First-principles data

Task: estimate the DFT (r2SCAN) result for Ba8Bi3AsSe2 (P1).
Answer: magnetic moment per atom 0.00 μB/atom

Task: estimate the DFT (r2SCAN) result for Na6Hf6Ta15N28 (P-3).
Answer: mean atomic volume 11.7 Å³ per atom

Q: What does hybrid DFT (HSE06) give for Al4CdHgTe8 (C2)?
A: The calculated minimum vertical gap between the valence and conduction bands is 2.09 eV.

Q: What does DFT (r2SCAN) give for Sr4Zr3Ti3O16 (C2)?
A: The ΔE_f is -3.50 eV/atom.

Task: estimate the DFT (r2SCAN) result for AlCo14 (P4_2/mnm).
Answer: mean atomic volume 11.0 Å³ per atom

Task: estimate the DFT (r2SCAN) result for the (0001) surface of LaNi2 (P63/mmc) (no spin).
Answer: surface energy per unit area 1.09 J/m2

Task: estimate the DFT (LDA) result for a (01-15)-oriented surface of TiRbO2 (R-3m).
Answer: surface energy per unit area 0.70 J/m2

Q: What does r²SCAN+rVV10 give for indium(I) selenide (R-3m)?
A: The mass per unit volume is 6.43 g/cm³, the cohesive energy per atom is 3.02 eV/atom and the Fermi-level density of states is 0.32 per eV per atom.
When In2Se (phase not stated) is measured, the density is 6.17 g/cm³.

Q: What does DFT (r2SCAN) give for AlNiRh2 (Fm-3m)?
A: The site magnetic moment (max.) is 1.13 Bohr magnetons, the μ_0M_s is 0.47 T, the absolute value of the spin polarization at E_F is 82 % and the min(E_non-FM) − E_FM is 103 meV per magnetic atom.

Task: estimate the r²SCAN+rVV10 result for Ta2Sc7N11 (P4/mmm).
Answer: magnetic moment per atom 0.00 μB/atom

Task: estimate the hybrid DFT (HSE06) result for VLuO3 (Pnma).
Answer: calculated minimum vertical gap between the valence and conduction bands 2.44 eV

Q: What does hybrid DFT (HSE06) give for PtGe2O6 (P4_2/mnm)?
A: The calculated minimum vertical gap between the valence and conduction bands is 3.40 eV and the calculated fundamental gap including spin–orbit effects is 3.45 eV.

Q: What does r²SCAN+rVV10 give for Al4MgAs4Te (Cmc2_1)?
A: The mass per unit volume is 3.81 g/cm³, the formation energy with respect to competing phases is 34 meV per atom and the cohesive energy per atom is 3.81 eV/atom.

Task: estimate the DFT (r2SCAN) result for lanthanum yttrium oxide (R-3).
Answer: magnetic moment per atom 0.00 μB/atom

Task: estimate the DFT (r2SCAN) result for Al22GaGdGe6O48 (P1).
Answer: rigidity modulus 102 GPa and E-modulus 259 GPa

Task: estimate the DFT (r2SCAN) result for Pt4B3 (C2/c).
Answer: mean atomic volume 12.6 Å³ per atom